DFT results

cubic Au [Fm-3m], migration of the B interstitial, at the highest-energy saddle point for 3D diffusion, B coordinated by 4 Au / r2SCAN (remark: rough, from a coarse k-mesh) / V_rel: 11.5 Å^3
cubic Y₂O₃, Inᵢ, at the energy minimum of the migration path / PBEsol (remark: not checked against measurements) / relaxation volume at charge +1, Fermi level at the top of the valence band: 18.9 Å^3 / relaxation volume ΔV_rel of the +1 charge state, Fermi energy at the conduction band edge: 23.0 Å^3
tetragonal TiAl₃ [I4/mmm], Cᵢ-V_Al associate, Al vacancy at Wyckoff 2b, D0_22 structure / r2SCAN (remark: another form has nearly the same energy) / point-defect relaxation volume from a 256-site supercell calculation: 3.0 Å^3 / d_min(defect–Ti): 2.00 Å / separation between the C defect and the vacancy center: 1.88 Å / Bader charge of the C defect atom: -2.66 e
2H-AlN, B_Al-Sc_Al associate, lowest-energy configuration for each charge state / HSE06 (remark: not checked against measurements) / relaxation volume at charge +1, Fermi level at the top of the valence band: 2.6 Å^3 / relaxation volume ΔV_rel of the +1 charge state, Fermi energy at the conduction band edge: 9.6 Å^3 / rate of change of the formation energy with equibiaxial tensile strain in (001), charge +1, Fermi level at the top of the valence band: -11 meV/% / lowest slope of formation energy vs. tensile strain among defect orientations, uniaxial stress along [100], charge +1, Fermi level at the valence band maximum: -39 meV/% / strain coefficient of the formation energy (tension positive) for uniaxial loading along [100] with free lateral relaxation, most positive over orientations, charge +1, Fermi level at EV: 67 meV/%
cubic BN [F-43m], Mg_B, lowest-energy configuration for each charge state / HSE06 (remark: not checked against measurements) / relaxation volume at charge -1, Fermi level at the top of the valence band: 10.1 Å^3 / relaxation volume ΔV_rel of the -1 charge state, Fermi energy at the conduction band edge: 9.6 Å^3 / rate of change of the formation energy with equibiaxial tensile strain in (001), charge -1, Fermi level at the top of the valence band: -399 meV/% / formation energy strain slope, uniaxial tension ∥ [110], q = -1, EF − E_VBM = 0: -201 meV/%
beta-Ga₂O₃, Fe_Ga-S_O associate, lowest-energy configuration for each charge state / HSE06 (remark: not checked against measurements) / relaxation volume at charge +2, Fermi level at the top of the valence band: 12.2 Å^3 / relaxation volume ΔV_rel of the +2 charge state, Fermi energy at the conduction band edge: 27.0 Å^3
zinc-blende ZnS [F-43m], Cu on Zn's site next to a vacancy of Zn, in the lowest form on its migration path / HSE06 (remark: the pair may not be bound; not checked against measurements) / relaxation volume at charge -3, Fermi level at the top of the valence band: -7.9 Å^3 / relaxation volume ΔV_rel of the -3 charge state, Fermi energy at the conduction band edge: -38.3 Å^3
sapphire (Al₂O₃), Y_Al-Y_Al associate, lowest-energy configuration for each charge state / r2SCAN (remark: not checked against measurements) / relaxation volume at charge +1, Fermi level at the top of the valence band: 25.6 Å^3 / relaxation volume ΔV_rel of the +1 charge state, Fermi energy at the conduction band edge: 33.5 Å^3